Formula; System; Method; Remark; Intrinsic coercive field from the path's steepest slope (forward) [MV/cm]; Intrinsic coercive field from the path's steepest slope (backward) [MV/cm]
wurtzite GaN with Ca on 16.7% of the cation sites and Ti on 16.7% of the cation sites; (0001) film at 0% biaxial strain, one quasi-random Ga32Ca8Ti8N48 cell, uniform polarization reversal through the layered hexagonal structure; LDA; "the same calculation in r2SCAN+rVV10 missed its lab check; real films switch at far lower fields"; 28.4; 27.5
wurtzite GaN with Zn on 16.7% of the cation sites and Zr on 16.7% of the cation sites; (0001) film at 0% biaxial strain, one quasi-random Ga32Zn8Zr8N48 cell, uniform polarization reversal through the layered hexagonal structure; r2SCAN+rVV10; "this method missed its lab check; real films switch at far lower fields"; 30.6; 30.5
Hf₀.₅Zr₀.₅O₂ (polar orthorhombic Pca2₁) doped with Be on 3.12% of the cation sublattice and charge-balanced by vacancies on 1.56% of O sites; (111) film at -2% biaxial strain, one quasi-random Zr16Hf15BeO63 cell, uniform polarization reversal with the polar and spacer layers swapping roles; r2SCAN+rVV10; "this method missed its lab check; real films switch at far lower fields"; 10.0; 6.8
orthorhombic Pca21 ZrO₂ in which Al takes 12.5% of the metal sites by filling one adjacent metal plane after another normal to the a axis and 3.12% of the O atoms are removed to balance the charge; stress-free, Zr28Al4O62 cell, uniform polarization reversal with oxygen crossing the cation planes, through Pbcm; GGA-PBEsol; "the same calculation in r2SCAN+rVV10 missed its lab check; the polar phase is strongly distorted; real films switch at far lower fields"; 24.0; 13.8
polar orthorhombic (Pca21) HfO2 with Er on 6.25% of the cation sites and compensating vacancies on 1.56% of the O sites; (111) film at 0% biaxial strain, one quasi-random Hf30Er2O63 cell, uniform polarization reversal with the polar and spacer layers swapping roles; GGA-PBEsol; "the same calculation in r2SCAN+rVV10 missed its lab check; real films switch at far lower fields"; 14.2; 11.6
polar orthorhombic (Pca21) HfO2 with Y on 6.25% of the cation sites and compensating vacancies on 1.56% of the O sites; (001) film at +3% biaxial strain, one quasi-random Hf30Y2O63 cell, uniform polarization reversal with oxygen crossing the cation planes, through Pbcm; r2SCAN+rVV10; "this method missed its lab check; real films switch at far lower fields"; 17.3; 16.5
wurtzite AlN co-doped with Sr (25% of cation sites) and Zr (25% of cation sites); stress-free, one quasi-random Al24Sr12Zr12N48 cell, uniform polarization reversal through the layered hexagonal structure; r2SCAN+rVV10; "this method missed its lab check; real films switch at far lower fields"; 31.6; 21.0
polar orthorhombic HfO₂ (No. 29) with 3.12% of the anions replaced by N and 1.56% of the O sites vacant to balance charge; (001) film at 0% biaxial strain, Hf32O61N2 cell, uniform polarization reversal through the tetragonal structure; GGA-PBEsol; "the same calculation in r2SCAN+rVV10 missed its lab check; real films switch at far lower fields"; 16.2; 13.2